First-principles data

Crystal & Symmetry & System & Functional & Remark & Quadrupole coupling eQVzz/h of ¹⁴N [MHz] & Net spin on the atom (in its Voronoi cell) [electrons] \\
\hline
beta-silicon nitride & - & vacancy on the nitrogen sublattice, charge +2, spin 1/2, on the N site with 3 Si at a mean 1.73 Å, about Cs symmetry, nucleus: N with 3 Si at 1.68 to 1.76 Å, 1.68 Å from the atom with the most spin, mean of 4 alike & r²SCAN on HSE06 geometries & this charge is never the stable one & -2.11 & 0.022 \\
wurtzite aluminum nitride & P6$_{3}$mc & substitutional carbon impurity at the nitrogen site, charge +1, spin 1, about C1 symmetry, nucleus: N with 4 Al at 1.87 to 1.90 Å, 3.05 Å from the atom with the most spin & r²SCAN on HSE06 geometries & - & 0.37 & 0.063 \\